DFT results

Q: What does rev-vdW-DF2 give for an ordered monolayer of the thiol C6HF5S (R-SH → RS* + ½ H2, R = pentafluorophenyl) on adsorbate-free Ni(111) surface (packing density 2.75 molecules/nm², 1 per supercell) (remark: not checked against measurements; uncertain by about 0.2 μB; a lower structure may have been missed)?
A: The change in slab spin moment due to the molecular overlayer (ferromagnetic state) is -0.8 μB per molecule.